First-principles data

Compound, System, Method, Remark, Result
"vacancy-compensated La-doped Pca2₁ Hf0.5Zr0.5O2, La on 12.5% of cation sites and vacancies on 3.12% of O sites", "Hf14Zr14La4O62 SQS (one configuration), (001) film, in-plane strain +2% biaxial, single domain, long axis labelled 1, polarization axis labelled 3 with its sense taken from the fluorite parent", r2SCAN+rVV10, not checked against measurements; the polar phase is strongly distorted, "piezoelectric modulus d33,f of a laterally clamped film along the surface normal -4.02 pm/V"
"vacancy-compensated Ca-doped Pca2₁ ZrO2, Ca on 3.12% of cation sites and vacancies on 1.56% of O sites", "Zr31CaO63 SQS (one configuration), (111) film, in-plane strain 0% biaxial, single domain, long axis labelled 1, polarization axis labelled 3 with its sense taken from the fluorite parent", DFT (LDA), not checked against measurements, "piezoelectric modulus d33,f of a laterally clamped film along the surface normal -1.76 pm/V"
zirconium-doped wurtzite AlN (6.25% of the cation sites) with 2.08% compensating cation vacancies, "(0001) film, ε_xx = ε_yy = +2%, single SQS cell (Al44Zr3N48), single ferroelectric domain", DFT-PBEsol, the same calculation in r2SCAN+rVV10 missed its lab check, "piezoelectric modulus d33,f of a laterally clamped film along the surface normal 11.10 pm/V"
Zn-Si co-doped wurtzite AlN with 8.33% Zn and 8.33% Si on the cation sites, "(0001) film, ε_xx = ε_yy = 0%, single SQS cell (Al40Zn4Si4N48), single ferroelectric domain", DFT (r2SCAN), the same calculation in r2SCAN+rVV10 missed its lab check, "piezoelectric modulus d33,f of a laterally clamped film along the surface normal 3.54 pm/V"
polar o-HfO2 with 6.25% of the cations replaced by Ti, "Hf30Ti2O64 SQS (one configuration), (001) film, in-plane strain 0% biaxial, single domain, long axis labelled 1, polarization axis labelled 3 with its sense taken from the fluorite parent", DFT (r2SCAN), not checked against measurements, "piezoelectric modulus d33,f of a laterally clamped film along the surface normal -4.19 pm/V"
wurtzite Al0.75Sc0.25N doped with 16.7% La on the cation sites, "(0001) film, ε_xx = ε_yy = +2%, single SQS cell (Al28Sc12La8N48), single ferroelectric domain", DFT (LDA), the same calculation in r2SCAN+rVV10 missed its lab check, "piezoelectric modulus d33,f of a laterally clamped film along the surface normal 17.95 pm/V"
"vacancy-compensated Y-doped Pca2₁ Hf0.5Zr0.5O2, Y on 12.5% of cation sites and vacancies on 3.12% of O sites", "Hf14Zr14Y4O62 SQS (one configuration), (001) film, in-plane strain 0% biaxial, single domain, long axis labelled 1, polarization axis labelled 3 with its sense taken from the fluorite parent", DFT (LDA), not checked against measurements, "piezoelectric modulus d33,f of a laterally clamped film along the surface normal -2.11 pm/V"
Pca2₁ HfO2 with Al on 6.25% and Nb on 6.25% of the cation sites, "Hf28Al2Nb2O64 SQS (one configuration), (001) film, in-plane strain 0% biaxial, single domain, long axis labelled 1, polarization axis labelled 3 with its sense taken from the fluorite parent", DFT-PBEsol, not checked against measurements, "piezoelectric modulus d33,f of a laterally clamped film along the surface normal -3.80 pm/V"
wurtzite AlN doped with 8.33% La on the cation sites, "(0001) film, ε_xx = ε_yy = 0%, single SQS cell (Al44La4N48), single ferroelectric domain", DFT (LDA), the same calculation in r2SCAN+rVV10 missed its lab check, "piezoelectric modulus d33,f of a laterally clamped film along the surface normal 5.15 pm/V"
"vacancy-compensated Sc-doped Pca2₁ ZrO2, Sc on 6.25% of cation sites and vacancies on 1.56% of O sites", "Zr30Sc2O63 SQS (one configuration), (001) film, in-plane strain -3% biaxial, single domain, long axis labelled 1, polarization axis labelled 3 with its sense taken from the fluorite parent", DFT (r2SCAN), not checked against measurements; functionals disagree widely, "piezoelectric modulus d33,f of a laterally clamped film along the surface normal -0.31 pm/V"
ferroelectric orthorhombic (Pca2_1) ZrO2 with 1.56% uncompensated oxygen vacancies (per O site), "monodomain (111) epilayer, biaxial strain ε_∥ = -2%, Zr32O63 cell, longest lattice axis as 1, direction of P from the fluorite parent as 3", DFT-PBEsol, not checked against measurements, "piezoelectric modulus d33,f of a laterally clamped film along the surface normal -3.38 pm/V"
wurtzite AlN doped with 8.33% Lu on the cation sites, "(0001) film, ε_xx = ε_yy = 0%, single SQS cell (Al44Lu4N48), single ferroelectric domain", DFT (LDA), the same calculation in r2SCAN+rVV10 missed its lab check, "piezoelectric modulus d33,f of a laterally clamped film along the surface normal 5.84 pm/V"
Ca-Ti co-doped wurtzite AlN with 8.33% Ca and 8.33% Ti on the cation sites, "(0001) film, ε_xx = ε_yy = -3%, single SQS cell (Al40Ca4Ti4N48), single ferroelectric domain", DFT (LDA), the same calculation in r2SCAN+rVV10 missed its lab check, "piezoelectric modulus d33,f of a laterally clamped film along the surface normal 3.27 pm/V"
Ca-Ti co-doped wurtzite AlN with 16.7% Ca and 16.7% Ti on the cation sites, "(0001) film, ε_xx = ε_yy = -3%, single SQS cell (Al32Ca8Ti8N48), single ferroelectric domain", DFT (r2SCAN), the same calculation in r2SCAN+rVV10 missed its lab check, "piezoelectric modulus d33,f of a laterally clamped film along the surface normal 2.86 pm/V"
wurtzite AlN with Sc on 33.3% of the cation sites, "(0001) film at -3% biaxial strain, one quasi-random Al32Sc16N48 cell, single domain", DFT (r2SCAN), not checked against measurements, "piezoelectric modulus d33,f of a laterally clamped film along the surface normal 4.77 pm/V"
wurtzite GaN doped with 33.3% Lu on the cation sites, "(0001) film, ε_xx = ε_yy = -3%, single SQS cell (Ga32Lu16N48), single ferroelectric domain", DFT-PBEsol, the same calculation in r2SCAN+rVV10 missed its lab check, "piezoelectric modulus d33,f of a laterally clamped film along the surface normal 3.06 pm/V"
wurtzite GaN doped with 16.7% Lu on the cation sites, "(0001) film, ε_xx = ε_yy = +2%, single SQS cell (Ga40Lu8N48), single ferroelectric domain", DFT-PBEsol, the same calculation in r2SCAN+rVV10 missed its lab check, "piezoelectric modulus d33,f of a laterally clamped film along the surface normal 6.87 pm/V"
Ca-Zr co-doped wurtzite AlN with 16.7% Ca and 16.7% Zr on the cation sites, "(0001) film, ε_xx = ε_yy = -2%, single SQS cell (Al32Ca8Zr8N48), single ferroelectric domain", DFT-PBEsol, the same calculation in r2SCAN+rVV10 missed its lab check, "piezoelectric modulus d33,f of a laterally clamped film along the surface normal 5.91 pm/V"
"vacancy-compensated Sc-doped Pca2₁ Hf0.5Zr0.5O2, Sc on 12.5% of cation sites and vacancies on 3.12% of O sites", "Hf14Zr14Sc4O62 SQS (one configuration), (001) film, in-plane strain -2% biaxial, single domain, long axis labelled 1, polarization axis labelled 3 with its sense taken from the fluorite parent", r2SCAN+rVV10, not checked against measurements; the polar phase is strongly distorted; functionals disagree widely, "piezoelectric modulus d33,f of a laterally clamped film along the surface normal 2.14 pm/V"
"vacancy-compensated Ba-doped Pca2₁ ZrO2, Ba on 3.12% of cation sites and vacancies on 1.56% of O sites", "Zr31BaO63 SQS (one configuration), (001) film, in-plane strain +3% biaxial, single domain, long axis labelled 1, polarization axis labelled 3 with its sense taken from the fluorite parent", DFT-PBEsol, not checked against measurements, "piezoelectric modulus d33,f of a laterally clamped film along the surface normal -9.14 pm/V"
wurtzite GaN doped with 8.33% Gd on the cation sites, "(0001) film, ε_xx = ε_yy = 0%, single SQS cell (Ga44Gd4N48), single ferroelectric domain", r2SCAN+rVV10, this method missed its lab check, "piezoelectric modulus d33,f of a laterally clamped film along the surface normal 3.11 pm/V"
Mg-Ti co-doped wurtzite AlN with 8.33% Mg and 8.33% Ti on the cation sites, "(0001) film, ε_xx = ε_yy = +2%, single SQS cell (Al40Mg4Ti4N48), single ferroelectric domain", r2SCAN+rVV10, this method missed its lab check, "piezoelectric modulus d33,f of a laterally clamped film along the surface normal 9.41 pm/V"
"vacancy-compensated B-doped Pca2₁ Hf0.5Zr0.5O2, B on 6.25% of cation sites and vacancies on 1.56% of O sites", "at zero stress, single quasirandom Hf15Zr15B2O63 supercell without domain walls, tensor axes: 1 long axis, 3 along P (P = 0 in fluorite)", DFT (r2SCAN), not checked against measurements, "d33,f piezo coefficient of a clamped thin film (c-axis direction) -3.13 pm/V"
wurtzite AlN with Sc on 27.1% of the cation sites, "(0001) film at 0% biaxial strain, one quasi-random Al35Sc13N48 cell, single domain", DFT-PBEsol, not checked against measurements, "piezoelectric modulus d33,f of a laterally clamped film along the surface normal 10.88 pm/V"
wurtzite ZnO doped with 33.3% Mg on the cation sites, "(0001) film, ε_xx = ε_yy = -1%, single SQS cell (Zn32Mg16O48), single ferroelectric domain", DFT (r2SCAN), the same calculation in r2SCAN+rVV10 missed its lab check, "piezoelectric modulus d33,f of a laterally clamped film along the surface normal 5.63 pm/V"
Ca-Si co-doped wurtzite AlN with 8.33% Ca and 8.33% Si on the cation sites, "(0001) film, ε_xx = ε_yy = +1%, single SQS cell (Al40Ca4Si4N48), single ferroelectric domain", DFT (r2SCAN), the same calculation in r2SCAN+rVV10 missed its lab check, "piezoelectric modulus d33,f of a laterally clamped film along the surface normal 5.40 pm/V"
wurtzite Al0.75Sc0.25N with La on 8.33% of the cation sites, "(0001) film at -1% biaxial strain, one quasi-random Al32Sc12La4N48 cell, single domain", DFT (LDA), the same calculation in r2SCAN+rVV10 missed its lab check, "piezoelectric modulus d33,f of a laterally clamped film along the surface normal 9.89 pm/V"
wurtzite GaN doped with 8.33% La on the cation sites, "(0001) film, ε_xx = ε_yy = 0%, single SQS cell (Ga44La4N48), single ferroelectric domain", r2SCAN+rVV10, this method missed its lab check, "piezoelectric modulus d33,f of a laterally clamped film along the surface normal 2.73 pm/V"
"vacancy-compensated La-doped Pca2₁ HfO2, La on 6.25% of cation sites and vacancies on 1.56% of O sites", "Hf30La2O63 SQS (one configuration), (001) film, in-plane strain -3% biaxial, single domain, long axis labelled 1, polarization axis labelled 3 with its sense taken from the fluorite parent", r2SCAN+rVV10, not checked against measurements; functionals disagree widely, "piezoelectric modulus d33,f of a laterally clamped film along the surface normal -0.72 pm/V"
"vacancy-compensated Zn-doped Pca2₁ Hf0.5Zr0.5O2, Zn on 3.12% of cation sites and vacancies on 1.56% of O sites", "Zr16Hf15ZnO63 SQS (one configuration), (111) film, in-plane strain -2% biaxial, single domain, long axis labelled 1, polarization axis labelled 3 with its sense taken from the fluorite parent", DFT (LDA), not checked against measurements, "piezoelectric modulus d33,f of a laterally clamped film along the surface normal -3.15 pm/V"
wurtzite GaN doped with 50% Sc on the cation sites, "(0001) film, ε_xx = ε_yy = -1%, single SQS cell (Ga24Sc24N48), single ferroelectric domain", r2SCAN+rVV10, this method missed its lab check, "piezoelectric modulus d33,f of a laterally clamped film along the surface normal 12.91 pm/V"
"vacancy-compensated Sr-doped Pca2₁ HfO2, Sr on 6.25% of cation sites and vacancies on 3.12% of O sites", "Hf30Sr2O62 SQS (one configuration), (111) film, in-plane strain -2% biaxial, single domain, long axis labelled 1, polarization axis labelled 3 with its sense taken from the fluorite parent", DFT-PBEsol, not checked against measurements, "piezoelectric modulus d33,f of a laterally clamped film along the surface normal -5.72 pm/V"